When the reaction Co* + NMe3(g) → Co(NMe3)* at a top Co atom (originally bonded to 5 Cl) on CoCl2(10-14) facet (1.49 nm² supercell) is calculated with ωB97M-V//r2SCAN+rVV10 (remark: not checked against measurements), the reaction energy of the ligand's uptake is -1.25 eV.